DFT results

Compound, System, Theory, Remark, Result
isolated system of one neutral boron atom and one neutral antimony atom, "lowest electronic state found, unrestricted calculation", scalar-relativistic r2SCAN, -, net unpaired electron count at an internuclear distance of 1.6 Å 0.00; net unpaired electron count at an internuclear distance of 1.8 Å 2; net unpaired electron count at an internuclear distance of 2 Å 2
an isolated pair of neutral V and Co atoms, "lowest electronic state found, spin-unrestricted", scalar-relativistic MP2, unlike r2SCAN's, net unpaired electron count at an internuclear distance of 1.5 Å 0.00; net unpaired electron count at an internuclear distance of 1.8 Å 0.00
isolated system of one neutral argon atom and one neutral iodine atom, "lowest electronic state found, unrestricted calculation", scalar-relativistic r2SCAN, -, net unpaired electron count at an internuclear distance of 3.5 Å 1
isolated system of one neutral sodium atom and one neutral argon atom, "lowest electronic state found, unrestricted calculation", scalar-relativistic r2SCAN, -, net unpaired electron count at an internuclear distance of 0.45 Å 1; net unpaired electron count at an internuclear distance of 0.6 Å 1; net unpaired electron count at an internuclear distance of 0.7 Å 1; net unpaired electron count at an internuclear distance of 0.8 Å 1; net unpaired electron count at an internuclear distance of 0.9 Å 1; net unpaired electron count at an internuclear distance of 1 Å 1
isolated system of one neutral beryllium atom and one neutral technetium atom, "lowest electronic state found, unrestricted calculation", scalar-relativistic r2SCAN, -, net unpaired electron count at an internuclear distance of 1.6 Å 3
an isolated pair of neutral Al and Ta atoms, "lowest electronic state found, spin-unrestricted", scalar-relativistic CCSD(T), "less sure, as one determinant describes the pair poorly; unlike r2SCAN's", net unpaired electron count at an internuclear distance of 2 Å 0.00
isolated system of one neutral yttrium atom and one neutral antimony atom, "lowest electronic state found, unrestricted calculation", scalar-relativistic MP2, unlike r2SCAN's, net unpaired electron count at an internuclear distance of 0.4 Å 2; net unpaired electron count at an internuclear distance of 0.45 Å 2; net unpaired electron count at an internuclear distance of 1.5 Å 0.00
isolated system of one neutral boron atom and one neutral niobium atom, "lowest electronic state found, unrestricted calculation", scalar-relativistic Hartree-Fock, unlike r2SCAN's, net unpaired electron count at an internuclear distance of 0.7 Å 2; net unpaired electron count at an internuclear distance of 0.8 Å 2; net unpaired electron count at an internuclear distance of 0.9 Å 2
isolated system of one neutral beryllium atom and one neutral lead atom, "lowest electronic state found, unrestricted calculation", scalar-relativistic r2SCAN, -, net unpaired electron count at an internuclear distance of 0.45 Å 0.00; net unpaired electron count at an internuclear distance of 0.5 Å 0.00; net unpaired electron count at an internuclear distance of 0.6 Å 2; net unpaired electron count at an internuclear distance of 0.7 Å 2; net unpaired electron count at an internuclear distance of 0.8 Å 2; net unpaired electron count at an internuclear distance of 0.9 Å 2
isolated system of one neutral krypton atom and one neutral bismuth atom, "lowest electronic state found, unrestricted calculation", scalar-relativistic CCSD(T), unlike r2SCAN's, net unpaired electron count at an internuclear distance of 0.45 Å 3; net unpaired electron count at an internuclear distance of 0.6 Å 3
isolated system of one neutral zinc atom and one neutral tungsten atom, "lowest electronic state found, unrestricted calculation", scalar-relativistic r2SCAN, -, net unpaired electron count at an internuclear distance of 1.4 Å 4; net unpaired electron count at an internuclear distance of 1.5 Å 4; net unpaired electron count at an internuclear distance of 1.6 Å 4; net unpaired electron count at an internuclear distance of 1.8 Å 6; net unpaired electron count at an internuclear distance of 2 Å 6; net unpaired electron count at an internuclear distance of 2.2 Å 6
isolated system of one neutral sodium atom and one neutral platinum atom, "lowest electronic state found, unrestricted calculation", scalar-relativistic r2SCAN, -, net unpaired electron count at an internuclear distance of 2.2 Å 1
isolated system of one neutral molybdenum atom and one neutral bismuth atom, "lowest electronic state found, unrestricted calculation", scalar-relativistic CCSD(T), unlike r2SCAN's, net unpaired electron count at an internuclear distance of 0.5 Å 3; net unpaired electron count at an internuclear distance of 1.5 Å 1
an isolated pair of neutral He and Tc atoms, "lowest electronic state found, spin-unrestricted", scalar-relativistic r2SCAN, -, net unpaired electron count at an internuclear distance of 0.07 Å 1; net unpaired electron count at an internuclear distance of 0.1 Å 3; net unpaired electron count at an internuclear distance of 0.125 Å 3; net unpaired electron count at an internuclear distance of 0.15 Å 3; net unpaired electron count at an internuclear distance of 0.2 Å 3; net unpaired electron count at an internuclear distance of 0.25 Å 3
isolated system of one neutral aluminum atom and one neutral ruthenium atom, "lowest electronic state found, unrestricted calculation", scalar-relativistic Hartree-Fock, unlike r2SCAN's, net unpaired electron count at an internuclear distance of 0.4 Å 3; net unpaired electron count at an internuclear distance of 1.3 Å 3; net unpaired electron count at an internuclear distance of 1.4 Å 3; net unpaired electron count at an internuclear distance of 1.6 Å 3; net unpaired electron count at an internuclear distance of 1.8 Å 3; net unpaired electron count at an internuclear distance of 2 Å 3
isolated system of one neutral strontium atom and one neutral mercury atom, "lowest electronic state found, unrestricted calculation", scalar-relativistic r2SCAN, -, net unpaired electron count at an internuclear distance of 0.8 Å 2; net unpaired electron count at an internuclear distance of 0.9 Å 2; net unpaired electron count at an internuclear distance of 1 Å 2; net unpaired electron count at an internuclear distance of 1.1 Å 2; net unpaired electron count at an internuclear distance of 1.2 Å 2; net unpaired electron count at an internuclear distance of 1.3 Å 2
isolated system of one neutral vanadium atom and one neutral cesium atom, "lowest electronic state found, unrestricted calculation", scalar-relativistic CCSD(T), unlike r2SCAN's, net unpaired electron count at an internuclear distance of 2 Å 4
isolated system of one neutral argon atom and one neutral calcium atom, "lowest electronic state found, unrestricted calculation", scalar-relativistic LDA, unlike r2SCAN's, net unpaired electron count at an internuclear distance of 0.2 Å 0.00; net unpaired electron count at an internuclear distance of 0.25 Å 0.00; net unpaired electron count at an internuclear distance of 0.5 Å 4
isolated system of one neutral strontium atom and one neutral cesium atom, "lowest electronic state found, unrestricted calculation", scalar-relativistic r2SCAN, -, net unpaired electron count at an internuclear distance of 2.4 Å 1; net unpaired electron count at an internuclear distance of 2.6 Å 1; net unpaired electron count at an internuclear distance of 2.8 Å 1; net unpaired electron count at an internuclear distance of 3 Å 1; net unpaired electron count at an internuclear distance of 3.25 Å 1; net unpaired electron count at an internuclear distance of 3.5 Å 1
isolated system of one neutral hydrogen atom and one neutral helium atom, "lowest electronic state found, unrestricted calculation", scalar-relativistic r2SCAN, -, net unpaired electron count at an internuclear distance of 0.05 Å 1; net unpaired electron count at an internuclear distance of 0.07 Å 1; net unpaired electron count at an internuclear distance of 0.1 Å 1; net unpaired electron count at an internuclear distance of 0.125 Å 1; net unpaired electron count at an internuclear distance of 0.15 Å 1; net unpaired electron count at an internuclear distance of 0.2 Å 1
isolated system of one neutral hydrogen atom and one neutral aluminum atom, "lowest electronic state found, unrestricted calculation", scalar-relativistic ωB97M-V, unlike r2SCAN's, net unpaired electron count at an internuclear distance of 0.5 Å 0.00
isolated system of one neutral argon atom and one neutral scandium atom, "lowest electronic state found, unrestricted calculation", scalar-relativistic r2SCAN, -, net unpaired electron count at an internuclear distance of 1.2 Å 1; net unpaired electron count at an internuclear distance of 1.3 Å 1; net unpaired electron count at an internuclear distance of 1.4 Å 1; net unpaired electron count at an internuclear distance of 1.5 Å 1; net unpaired electron count at an internuclear distance of 1.6 Å 1; net unpaired electron count at an internuclear distance of 1.8 Å 1
isolated system of one neutral titanium atom and one neutral indium atom, "lowest electronic state found, unrestricted calculation", scalar-relativistic r2SCAN, -, net unpaired electron count at an internuclear distance of 0.7 Å 3; net unpaired electron count at an internuclear distance of 0.8 Å 3; net unpaired electron count at an internuclear distance of 0.9 Å 3; net unpaired electron count at an internuclear distance of 1 Å 3; net unpaired electron count at an internuclear distance of 1.1 Å 5; net unpaired electron count at an internuclear distance of 1.2 Å 5
isolated system of one neutral phosphorus atom and one neutral iridium atom, "lowest electronic state found, unrestricted calculation", scalar-relativistic Hartree-Fock, unlike r2SCAN's, net unpaired electron count at an internuclear distance of 1.2 Å 2; net unpaired electron count at an internuclear distance of 1.8 Å 2; net unpaired electron count at an internuclear distance of 2 Å 4